First-principles data

We ran DFT-LDA on trigonal TiMoS2Se2 in P3m1 and found that its DOS within ~0.4 eV of EF is 0.260 states/eV per atom. We ran r2SCAN meta-GGA on a neutral Fe interstitial in Zr2Fe in I4/mcm (24-atom cell) and found that its DOS within ~0.4 eV of EF is 0.891 states/eV per atom. We ran r2SCAN meta-GGA on ZrMo2 Laves phase and found that its DOS within ~0.4 eV of EF is 0.560 states/eV per atom. We ran DFT (PBE) on germanium substituting for silicon in FeB-type TiSi in Pnma (25% Ge) and found that its DOS within ~0.4 eV of EF is 0.409 states/eV per atom. When gallium substituting for tin (4-fold site) in cubic Sn5C3 in P-43m (1 in 20) is calculated with SCAN (remark: doubtful), the DOS within ~0.4 eV of EF is 0.285 states/eV per atom. We ran PW91 on palladium substituting for gold (next to 10 Au and 2 Sn) in ζ′-Au5Sn (20% Pd) and found that its DOS within ~0.4 eV of EF is 0.335 states/eV per atom. We ran r2SCAN meta-GGA on a neutral Mo vacancy (site 1 of 2) in NbMoN2 in P3m1 (32-atom cell) and found that its DOS within ~0.4 eV of EF is 0.348 states/eV per atom. When Pb substituting for Sn in A15 V3Sn in Pm-3n (25% Pb) is calculated with WC (remark: doubtful), the DOS within ~0.4 eV of EF is 1.228 states/eV per atom.